Zr(C2H3O3)(OH)(H2O)5²⁺ (aq), dodecahedral, singlet, ligand bound by 1 alcohol OH and 1 carboxyl O, protonated at coordinated alcohol O; ligand, in any protonation state: glycolate by ωB97M-V/SMD//B3LYP-D4 with no outer waters => IAO charge on Zr 1.79 e, intrinsic atomic orbital charge on the glycolate ligand -0.41 e, IAO partial charge of the OH ligand -0.40 e, average H2O ligand charge (IAO) 0.20 e, IAO partial charge of the most positively charged hydrogen atom 0.448 e
Zr(C6H4NO2)(OH)(H2O)5²⁺ (aq), dodecahedral, singlet, ligand bound by 1 carboxyl O and 1 ring N; ligand, in any protonation state: picolinate by ωB97M-V/SMD//B3LYP-D4 with no outer waters => IAO charge on Zr 1.76 e, intrinsic atomic orbital charge on the picolinate ligand -0.39 e, average H2O ligand charge (IAO) 0.20 e, IAO partial charge of the OH ligand -0.40 e, IAO partial charge of the most positively charged hydrogen atom 0.445 e
Zr(C6H5O3)(OH)(H2O)4²⁺ (aq), pentagonal bipyramidal, singlet, ligand bound by 1 carbonyl O and 1 phenolic O; ligand, in any protonation state: maltolate by ωB97M-V/SMD//B3LYP-D4 with no outer waters => IAO charge on Zr 1.76 e, intrinsic atomic orbital charge on the maltolate ligand -0.26 e, average H2O ligand charge (IAO) 0.21 e, IAO partial charge of the OH ligand -0.33 e, IAO partial charge of the most positively charged hydrogen atom 0.448 e